[Boltzmann equation in r²SCAN] Fe3Co2NiSi2 (P-4m2), temperature: 600: mean relative phonon linewidth at 600 K (BTE, r2SCAN) = 1.80 %, proportion of κL due to wave-like phonon tunnelling at 600 K (Boltzmann equation, r2SCAN) = 6.00 %